4H-SiC (space group P63mc), Al on Si's site next to interstitial C, 4H polytype, charge +1, on the Si site with 4 C at 1.89 to 1.90 Å and the C site with 4 Si at 1.89 Å, atom: C with 1 C at 1.25 Å, 1 Si at 1.81 Å and 1 Al at 2.04 Å, part of the defect by HSE06 ΔSCF on r2SCAN geometries (remark: such values missed their lab check) -> C 1s binding energy minus its site-averaged value in the defect-free lattice 2.26 eV
the reaction HCHO* → HCO* + H* on Ir(111) precovered with 7.8 CO per nm², 1.03 nm² cell by rev-vdW-DF2 (remark: this method missed its lab check on clean surfaces' barriers; the layer rearranges into a higher form than its reference, and a lower one may exist; the saddle is mainly another motion than the bond's breaking; the clean surface's value is doubtful) -> ΔETS relative to the clean surface (gas-phase reference for both) 0.37 eV
Pt (space group Fm-3m), Au migration by the vacancy mechanism, path: the lowest for long-range travel, on Pt's site, paired with a vacancy of Pt by RPBE (remark: a rival form or path lies close; the same calculation in PBEsol missed its lab check) -> migration volume (positive if pressure raises the barrier) 2.8 Å^3, rate of change of the diffusion barrier with equibiaxial tensile strain in the (111) plane, lowest value over orientations -52 meV/%, rate of change of the diffusion barrier with equibiaxial tensile strain in the (111) plane, highest value over orientations -8 meV/%, minimum strain derivative of the migration barrier over orientations, uniaxial stress along [100] (tensile strain positive) -81 meV/%, largest (most positive) strain coefficient of the migration energy among orientations, under uniaxial tension along [100] 40 meV/%
interstitially incorporated Bi in amorphous Ru80P20, relaxed from the largest voids, mean over sites by r2SCAN (remark: not checked against measurements; a learned potential made the glass; other atoms move most in some hops) -> E_sol(TS) of the lowest-barrier hop, ref. bulk Bi 4.44 eV
an O vacancy near the interface of HfO2/SiO2 on Si0.75Ge0.25(001) strained to Si, 2.6 Å into the amorphous SiO2 from interface 1, the upper (001) face of Si0.75Ge0.25 against SiO2, total charge 0, reaction: among the atoms of Si-Si + HF, a step that breaks F-H and forms Hf-O, O-Hf, Si-H and Si-F by r2SCAN (remark: one path at one site in one model; a more direct path may be much lower; not checked against measurements) -> transition-state energy relative to the isolated neutral site and gas-phase HF 0.92 eV
substitutional C on the Si site near the SiO2/4H-SiC(11-20) interface, 3.8 Å into the 4H-SiC from interface 1, at a site bonded to 4 C, Fermi level at the VBM of 4H-SiC, against graphite and Si by HISS (remark: one site in one model; not checked against measurements) -> E_form(q = 0) 4.21 eV
AlCu3 (space group #59), freestanding 0.64 nm (010) film, with the a axis shorter than b, 5 atomic layers, both faces Al/Cu-terminated, 300 K, current along [001] by r2SCAN (remark: not checked against measurements) -> Sharvin conductance per unit width 7.80 G₀/nm, Sharvin conductance per unit area 0.941 ×10¹⁵ S/m², ballistic conductance per area normalized to the bulk value 0.997, conductivity relative to bulk at the same constant relaxation time 0.915
Ga on Ta's site in amorphous Ta50N32O18, mean over sites by PBEsol on r2SCAN geometries (remark: not checked against measurements; a learned potential made the glass) -> substitutional defect formation energy (bulk Ga and bulk Ta reservoirs) 1.24 eV
wurtzite GaN (space group P63mc), Mg on Ga's site next to Zn on Ga's site, charge 0, spin 1, about Cs symmetry, nucleus: Ga with 4 N at 1.91 to 1.96 Å, 3.88 Å from the atom with the most spin, mean of 2 alike by DD-PBE0 on HSE06 geometries (remark: probably depends on the cell's size) -> nuclear quadrupole coupling constant (NQCC) of gallium-69 -10.8 MHz, atomic spin population (Voronoi partitioning) -0.001 electrons
amorphous In-Ga oxide (In:Ga = 3:1), In atom (bonded to 5 O; 2.90 Å from the defect) at interstitial H (charge +1; as a hydroxyl; nearest metals In at 2.4 Å, In at 2.4 Å, In at 2.8 Å, In at 2.9 Å and In at 2.9 Å) by HSE06 on r2SCAN geometries (remark: such values missed their lab check, which had only other elements; a learned potential made the glass) -> QCC C_Q for In-115 -104 MHz
elementary step cyclo[C(CH2CH3)(SiI)CHCHCHCH]* → cyclo[C(CH2CH3)(Si)CHCHCHCH]* + I* on NiSi(010) with mixed Ni/Si termination (lattice setting b < a < c) by RPBE//rev-vdW-DF2 (remark: the saddle has no imaginary mode on a rigid slab) -> forward barrier Ea,fwd, referenced to the adsorbed reactant 0.01 eV
non-crystalline In–Ga–Zn oxide with [In]:[Ga]:[Zn] = 1:4:1, In atom (neighbours O at 2.04, 2.10, 2.11, 2.12 and 2.22 Å; nearest metal Ga at 3.09 Å), defect-free, quenched sample 3 by r2SCAN (remark: not checked against measurements; a learned potential made the glass) -> initial-state In 1s core-level shift (CLS) from the mean In binding energy in the defect-free film -0.01 eV
Br-terminated Ge(111) with one Br per top-layer Ge atom, etch step (*Ge)3GeBr + HCl(g) → (*Ge)2GeBrCl + *GeH (HCl breaking the Ge-Ge back bond), 1.25 nm² cell by transition-state theory on HSE06-D3(BJ)//r2SCAN+rVV10 (remark: r2SCAN+rVV10 missed its lab check on barriers) -> log10 of the rate per vacant site in s⁻¹ for barrier crossing from the gas phase, 1 Torr and 25 °C -50.8, log10 of the rate per vacant site in s⁻¹ for barrier crossing from the gas phase, 1 Torr and 250 °C -27.9, log10 of the rate per vacant site in s⁻¹ for barrier crossing from the gas phase, 1 Torr and 600 °C -15.6, log10 k_ads→TS (s⁻¹) at 25 °C, adsorbed state as reactant -45.1, log10 k_ads→TS (s⁻¹) at 250 °C, adsorbed state as reactant -21.2
m-HfO2 (space group P21/c) with substitutional Sc at 6.25% of cation sites and H at 3.12% of anion sites, stress-free, one quasi-random Hf30Sc2O62H2 cell by r2SCAN+rVV10 -> volumetric mass density 9.770 g/cm^3, effective polar phonon wavenumber 358 cm^-1
amorphous In-Zn oxide (In:Zn = 1:5), O atom (bonded to 1 In and 4 Zn; 3.58 Å from the defect) at an O vacancy (charge +2; the missing O was bonded to 2 In and 2 Zn; nearest metals In at 2.4 Å, In at 2.5 Å, Zn at 2.6 Å, Zn at 2.6 Å and Zn at 3.4 Å) by r2SCAN (remark: such values missed their lab check; a learned potential made the glass) -> nuclear quadrupole coupling constant C_Q of ¹⁷O 2.99 MHz, asymmetry ηQ of the quadrupole coupling tensor 0.72
amorphous-phase SnO2, reaction Sn-O + H2O → Sn-OH + H-O of one molecule with one Sn-O bond, at one 1.97 Å bond picked for a low product, with the attacked Sn bonded to 5 O, and the leaving O to 2 Sn at an angle of 142° to the bond, in the product by r2SCAN+rVV10 (remark: a learned potential made the glass; other bonds change too; the attacked bond doesn't fully break) -> interatomic distance from the attacked Sn center to the leaving-group O 2.09 Å, distance from the molecule-derived O to the attacked Sn site 2.13 Å, separation of the migrating hydrogen from the molecule-derived oxygen 3.52 Å, distance d(O–H) between the leaving and transferred atoms 1.02 Å
bare Au(111), ordered monolayer of the phosphonic acid C6H7O3P (R-PO(OH)2 → RPO3* + H2, R = phenyl), 3.92 molecules per nm², 2 per cell by BEEF-vdW on rev-vdW-DF2 geometries (remark: not checked against measurements; without the herringbone reconstruction) -> average reaction energy per adsorbate (uncoated surface and gas as reference, negative = favourable) 1.44 eV, Φ_bare 5.39 eV
V_Ga near the interface of Al2SiO5 with the (0001) face of GaN, 6.1 Å into the GaN from interface 1, the Ga face, (0001), of GaN against Al2SiO5, at a site bonded to 4 N by HSE06 (remark: one site in one model; this method missed its lab check) -> Fermi-contact term A_iso for N-14, atom of highest spin density, q = -2 38.3 MHz
the reaction CH3N(CH)CH2CN(CH)CH3* → CH3N(C)CH2CN(CH)CH3* + H* on Co(0001) by optB88-vdW//rev-vdW-DF2 (remark: not checked against measurements) -> ΔEr (each adsorbed species calculated separately) -0.48 eV
amorphous Ga-Zn oxide (Ga:Zn = 1:2), Zn atom (bonded to 4 O; 3.33 Å from the defect) at interstitial H (charge +1; as a hydroxyl; nearest metals Zn at 2.3 Å, Zn at 2.4 Å, Ga at 2.6 Å, Zn at 2.7 Å and Zn at 3.1 Å) by r2SCAN (remark: not checked against measurements; a learned potential made the glass; includes a lasting rearrangement of the glass; without the cell's charged background, about 0.2 eV higher per unit of positive charge; with the core hole its sign may differ) -> initial-state Zn 1s core-level shift (CLS) from the mean Zn binding energy in the defect-free film -0.06 eV, Zn 1s binding energy shift without final-state effects, relative to the same atom in the absence of the defect -0.01 eV
non-crystalline In–Ga–Zn oxide with [In]:[Ga]:[Zn] = 1:2:1, Ga atom (bonded to 4 O; 3.89 Å from the defect) at an O vacancy with one H 2.4 Å away (charge -1; as H on metal; the missing O was bonded to 3 Ga; the metals nearest to the vacant site are Ga at 1.4 Å, Zn at 2.0 Å, Ga at 2.3 Å, Zn at 3.0 Å and Ga at 3.2 Å) by r2SCAN (remark: such values missed their lab check; a learned potential made the glass; metals trap two of the electrons, and in HSE06 such forms are almost never as stable as charge +1; the sign means little, as η is near 1) -> nuclear quadrupole coupling constant C_Q of ⁷¹Ga -15.3 MHz, asymmetry ηQ of the quadrupole coupling tensor 0.99
amorphous SiO2 film surface carrying 4.1 fluorine atoms per nm², etch step (*O)SiF3 + H(g) → *OH + SiF3(g) (H• breaking the last Si-O back bond, from the O side; once the site has reacted with 2 HF), at a site where one Si atom starts bonded to F at 1.56, F at 1.57, F at 1.57, O at 1.60 Å, 1.45 nm² cell by r2SCAN+rVV10 (remark: one patch of a glass that a learned potential made; one site of one small amorphous model; the surface is metastable, as it has a lower form) -> zero-point vibrational energy correction to the adsorption energy before reaction 0.03 eV, zero-point contribution to the reaction energy with reactants and products both at infinite separation 0.21 eV
reaction W(C6H6)2* → W(cyclo[CCHCHCHCHCH])(C6H6)* + H* on W(110) by harmonic transition-state theory on r2SCAN+rVV10//rev-vdW-DF2 (remark: the same calculation in rev-vdW-DF2 missed its lab check on barriers) -> log₁₀ of the forward rate constant kf (s⁻¹) at 200 °C 7.7, log₁₀ of the forward rate constant kf (s⁻¹) at 300 °C 8.6, log₁₀ of the forward rate constant kf (s⁻¹) at 400 °C 9.2, reactive sticking coefficient at 300 °C (log10) 0.0
interstitial oxygen close to the interface between SiO2 and GaN(1-100), 5.4 Å into the GaN from interface 1, bonded to 4 Ga at charge +2, bonded to 1 Ga + 1 N at charge 0, Fermi level at the VBM of GaN, against O2 molecules by r2SCAN (remark: one site in one model; includes a wider rearrangement of the stack; the defect moves or rebonds away from this site; not checked against measurements) -> E_form(q = +2) -0.17 eV, E_form(q = +1) 0.53 eV
non-crystalline In–Ga–Zn oxide with [In]:[Ga]:[Zn] = 2:3:1, In atom (neighbours O at 2.09, 2.14, 2.16, 2.21 and 2.47 Å; H at 1.96 Å; nearest metal Zn at 2.97 Å; 1.96 Å from the defect) at interstitial H (charge -1; as H on metal; nearest metals In at 2.0 Å, In at 2.0 Å, Ga at 2.6 Å, Zn at 3.2 Å and In at 3.3 Å) by r2SCAN (remark: such values missed their lab check, which had only other elements; a learned potential made the glass; usually not the lowest form at this charge) -> QCC C_Q for In-115 207 MHz, asymmetry ηQ of the quadrupole coupling tensor 0.43
Mo (space group #229), interstitial-substitutional C-S pair (S on the Mo site), 108-site supercell, 1.77 Å apart, sharing no host neighbours, C beside 5 Mo by PBEsol on rescaled r2SCAN geometries (remark: not checked against measurements; the interaction reaches far, so further shells and periodic images may matter) -> binding energy (positive for attraction) 0.971 eV
AlOs (space group #221), Ag diffusion by exchange with a vacancy, on Al's site, paired with a vacancy of Al by r2SCAN (remark: not checked against measurements; in the lowest pair an atom of Os has filled the Al vacancy and left its own site empty) -> Eb(solute–vacancy), with Eb > 0 for attraction 0.63 eV
conversion of adsorbed acac and HI into adsorbed Hacac and I on Cu(111), Hacac: acetylacetone (enol), acac: acetylacetonate by harmonic transition-state theory on rev-vdW-DF2 (remark: this method missed its lab check on barriers; no saddle, as the path falls straight to the products) -> log₁₀(k1/s⁻¹), forward step, per site with θ = 1 for each adsorbed reactant, T = 200 °C 12.7, log₁₀(k1/s⁻¹), forward step, per site with θ = 1 for each adsorbed reactant, T = 300 °C 12.4, log₁₀(k1/s⁻¹), forward step, per site with θ = 1 for each adsorbed reactant, T = 400 °C 12.2, log10 of the site-normalized backward rate constant in s⁻¹ at unit coverages, 300 °C -0.8
InAlP2 (space group P-4m2) with 12.5% of the In atoms replaced by Zn (1.4×10²¹ cm⁻³), ordered alloy, periodic array of neutral dopants, at the undoped r2SCAN lattice, no spin-orbit coupling by r2SCAN (remark: not checked against measurements) -> rigid-band Fermi energy measured downward from the valence band edge of the dopant-free host at matched hole density 0.297 eV, DOS at the Fermi level in the rigid-band approximation (undoped host, same hole density) 9.4e+21 per eV per cm³
GaInZnO4 (space group #160), Ti-on-In substitution (Ti_In), ordered model, charge +1, no free-carrier scattering, 1e20 defects/cm³, 300 K, relaxation-time approximation by HSE06 (partly with r2SCAN force constants) + T-matrix and Boltzmann transport (remark: the same calculation in r2SCAN missed its lab check on dopants that give free carriers; the defect's scattering is probably a little low; the real, disordered material conducts heat much less well) -> mean free path below which phonons carry 50% of the heat 190 nm
WC (space group #187), Ge diffusion by exchange with a vacancy, on C's site, paired with a vacancy of C by optB86b-vdW on r2SCAN geometries (remark: not checked against measurements; activation energies built on it missed their lab check) -> in-plane migration barrier, (001) plane 3.56 eV, upper bound on the 3D migration barrier 5.92 eV, maximum saddle-point energy of the dopant-moving jumps, with the lowest dopant–vacancy pair as zero 3.05 eV
Rh(acac)(cod) adsorbed on Rh(211) precovered with 11.2 B per nm², 1.78 nm² cell, acac: acetylacetonate, cod: 1,5-cyclooctadiene by rev-vdW-DF2 (remark: the surface itself rearranges) -> minimum Rh-Rh bond length between adsorbate and surface 2.98 Å, shortest C–Rh bond length between adsorbate and surface 2.11 Å, shortest O–B bond length between adsorbate and surface 1.43 Å, shortest O–Rh bond length between adsorbate and surface 2.30 Å, max. C-C bond length (adsorbate) 1.54 Å, longest intra-adsorbate Rh-O bond length 2.18 Å